DFT results

[DFT-HSE06] monoclinic zirconia in P21/c, C replacing O paired with Y replacing Zr (CO–YZr), charge 0, spin 1/2, on the O site with 3 Zr at a mean 2.09 Å, about C1 symmetry, nucleus: Y with 6 O at 2.17 to 2.36 Å and 1 C at 2.87 Å, part of the defect, 2.87 Å from the atom with the most spin (remark: the isotropic part lacks core polarization): principal ⁸⁹Y hyperfine value (smallest in size) = 1.21 MHz, principal ⁸⁹Y hyperfine value (middle in size) = 1.63 MHz, principal ⁸⁹Y hyperfine value (largest in size) = 1.94 MHz
[DFT-HSE06] cubic yttrium oxide, Zr replacing Y paired with a vacant O site (ZrY–VO), charge 0, spin 1/2, on the Y site with 6 O at a mean 2.28 Å, about C1 symmetry, nucleus: Y with 5 O at 2.22 to 2.35 Å, 3.76 Å from the atom with the most spin (remark: the isotropic part lacks core polarization): principal ⁸⁹Y hyperfine value (smallest in size) = -14.1 MHz, principal ⁸⁹Y hyperfine value (middle in size) = -15.2 MHz, principal ⁸⁹Y hyperfine value (largest in size) = -19.7 MHz